DFT results

Formula	System	Functional	Remark	Lowest principal static dielectric constant	Second-largest principal static dielectric constant	Largest principal zero-frequency dielectric constant
rutile TiO2 with 2 Ti replaced by Al and 1 oxygen vacancy in a supercell of 8 formula units	one stress-free SQS cell, Cm symmetry, axes of ideal rutile with a ≤ b, monodomain, T = 0 K, fixed strain	DFT-LDA	the same calculation in r2SCAN+rVV10 missed its lab check; undoped rutile TiO2 comes out much too soft	31.6	40.5	51.8
superlattice of alternating (110) layers of perovskite SrTiO3 and LaScO3	1 and 1 cation planes in turn, stress-free, space group P21, pseudocubic axes a ≤ b, single domain at 0 K and fixed strain	r2SCAN+rVV10 with PBEsol's Born charges and ε∞	this method missed its lab check; the cell is polar, so this may be a frozen ferroelectric's response; omits the quantum motion that keeps real SrTiO3 non-polar	31.1	43.6	53.6
TiO2 in the rutile structure	(110) film strained 50% of the way to the lattice of SnO2, space group Ima2, the ideal rutile cell's axes a ≤ b, single domain at 0 K and fixed strain	GGA-PBEsol	the same calculation in r2SCAN+rVV10 missed its lab check; the cell is polar, so this may be a frozen ferroelectric's response; its symmetry isn't settled; undoped rutile TiO2 comes out much too soft	58.4	133	213
perovskite polymorph of SrTiO3	(111) film at +2% biaxial strain, space group Cc, pseudocubic axes a ≤ b ≤ c, single domain at 0 K and fixed strain	GGA-PBEsol	the same calculation in r2SCAN+rVV10 missed its lab check; functionals disagree over twofold along one direction; functionals give different space groups; the cell is polar, so this may be a frozen ferroelectric's response; omits the quantum motion that keeps real SrTiO3 non-polar	74.5	94.9	232
TiO2 in the rutile structure	(101) film at -2% biaxial strain, space group P21/c, the ideal rutile cell's axes, single domain at 0 K and fixed strain	r2SCAN+rVV10 with PBEsol's Born charges and ε∞	this method missed its lab check; functionals disagree over twofold along one direction; undoped rutile TiO2 comes out much too soft	147	161	296
superlattice built from repeated rutile TiO2/GeO2 (101) bilayers	alternating 1 and 1 cation planes, relaxed to zero stress, space group P21/c, ideal rutile axes, single-domain response at constant strain and 0 K	DFT-LDA	the same calculation in r2SCAN+rVV10 missed its lab check; undoped rutile TiO2 comes out much too soft	34.1	211	219
rutile TiO2 with 1 Mg for Ti and 2 Sb for Ti in 8 formula units	lowest arrangement found, stress-free, space group Imm2, the ideal rutile cell's axes a ≤ b, single domain at 0 K and fixed strain	DFT-LDA	the same calculation in r2SCAN+rVV10 missed its lab check; functionals disagree over twofold along one direction; the cell is polar, so this may be a frozen ferroelectric's response; undoped rutile TiO2 comes out much too soft	31.6	60.4	144
Sc-doped rutile TiO2 (3 Sc on Ti sites and 1 on interstitial sites per 16 f.u.)	lowest-energy arrangement identified, unstressed, P1, a ≤ b in the ideal rutile setting, single-domain constant-strain response at 0 K	GGA-PBEsol	the same calculation in r2SCAN+rVV10 missed its lab check; the rutile cell can't hold a distortion that may lower it; undoped rutile TiO2 comes out much too soft	32.1	54.9	73.8
perovskite-phase BaTiO3 with Si occupying 1 of the Ti sites in 8 formula units	fully relaxed, space group R3m, pseudocubic a ≤ b ≤ c, single-domain response at constant strain, 0 K	DFT-LDA	the same calculation in r2SCAN+rVV10 missed its lab check; functionals give different space groups; the cell is polar, so this may be a frozen ferroelectric's response	80.0	138	138
Ba4Zr3O10 (Ruddlesden-Popper)	stress-free, space group I4/mmm, the ideal Ruddlesden-Popper cell's axes a ≤ b, single domain at 0 K and fixed strain	r2SCAN+rVV10 with PBEsol's Born charges and ε∞	-	27.5	44.6	44.8
anatase polymorph of TiO2 with 1 Sr and 2 Ta incorporated substitutionally at Ti sites for every 8 formula units	lowest-energy arrangement identified, zero stress, space group P1, ideal anatase setting with a ≤ b, monodomain, clamped (constant-strain) response at 0 K	DFT-LDA	the same calculation in r2SCAN+rVV10 missed its lab check; the cell is polar, so this may be a frozen ferroelectric's response	22.3	34.1	48.8
superlattice built from repeated rutile TiO2/SiO2 (100) bilayers	alternating 5 and 1 cation planes, relaxed to zero stress, space group P2/m, ideal rutile axes, single-domain response at constant strain and 0 K	GGA-PBEsol	the same calculation in r2SCAN+rVV10 missed its lab check; undoped rutile TiO2 comes out much too soft	53.0	95.0	288
rutile TiO2 with 2 Ti replaced by Y and 1 oxygen vacancy in a supercell of 8 formula units	single-domain (110) thin film coherent with MoO2, at 0 K and constant strain, energetically preferred among sampled configurations, P1 structure, axes a ≤ b of the rutile parent cell	r2SCAN+rVV10 with PBEsol's Born charges and ε∞	this method missed its lab check; the rutile cell is partly reconstructed; functionals give different space groups; for one orientation of the dopants; undoped rutile TiO2 comes out much too soft	11.9	25.8	27.8
rutile TiO2 with 1 Zr for Ti in 8 formula units	(110) film at -2% biaxial strain, space group Imm2, the ideal rutile cell's axes a ≤ b, single domain at 0 K and fixed strain	GGA-PBEsol	the same calculation in r2SCAN+rVV10 missed its lab check; for one orientation of the dopants; undoped rutile TiO2 comes out much too soft	106	121	136
superlattice of alternating (111) layers of perovskite SrTiO3 and LaAlO3	2 and 2 cation planes in turn, stress-free, space group P1, pseudocubic axes a ≤ b ≤ c, single domain at 0 K and fixed strain	GGA-PBEsol	the same calculation in r2SCAN+rVV10 missed its lab check; functionals give different space groups; the cell is polar, so this may be a frozen ferroelectric's response; omits the quantum motion that keeps real SrTiO3 non-polar	44.2	44.4	46.2
perovskite SrTiO3 with 3 Ba for Sr in 4 formula units	lowest arrangement found, (110) film clamped to the lattice of SrRuO3, space group Pmm2, pseudocubic axes a ≤ b, single domain at 0 K and fixed strain	DFT-LDA	the same calculation in r2SCAN+rVV10 missed its lab check; for one orientation of the dopants; the cell is polar, so this may be a frozen ferroelectric's response; omits the quantum motion that keeps real SrTiO3 non-polar	89.5	111	163